{"formula": "cubic Cs2NaBF6", "sg": "Fm-3m, #225", "xc": "r2SCAN", "density [g/cm³]": 4.62, "energy above competing phases [meV/atom]": 365, "cohesive energy [eV/atom]": 4.14}
{"formula": "cubic Fe12NiN4", "sg": "Im-3, #204", "xc": "r2SCAN", "density [g/cm³]": 7.09, "energy above competing phases [meV/atom]": 105, "cohesive energy [eV/atom]": 4.68, "states at Fermi level [per eV per atom]": 0.40}
{"formula": "CuMnVO5", "sg": "C2/c", "xc": "r2SCAN", "density [g/cm³]": 4.53, "cohesive energy [eV/atom]": 5.16, "states at Fermi level [per eV per atom]": 0.229}
{"formula": "orthorhombic CsGeSi4B", "sg": "Ama2, #40", "xc": "r2SCAN", "density [g/cm³]": 3.85, "energy above competing phases [meV/atom]": 167, "cohesive energy [eV/atom]": 4.14, "states at Fermi level [per eV per atom]": 0.08}
{"formula": "hexagonal BaMnSiO4", "sg": "P6_3, #173", "xc": "PBE", "density [g/cm³]": 4.27, "energy above competing phases [meV/atom]": 41, "cohesive energy [eV/atom]": 5.76}
{"formula": "tetragonal FeCoP", "sg": "P4_2/mmc, #131", "xc": "r2SCAN", "density [g/cm³]": 6.87, "energy above competing phases [meV/atom]": 147, "cohesive energy [eV/atom]": 4.54, "states at Fermi level [per eV per atom]": 0.64}
{"formula": "RbAgCl3", "sg": "I4/mmm", "xc": "r2SCAN+rVV10", "density [g/cm³]": 3.86, "energy above competing phases [meV/atom]": -31, "cohesive energy [eV/atom]": 2.95, "states at Fermi level [per eV per atom]": 0.21}
{"formula": "tetragonal K2CoI3Br2", "sg": "P-4, #81", "xc": "r2SCAN+U", "density [g/cm³]": 3.21, "energy above competing phases [meV/atom]": 55}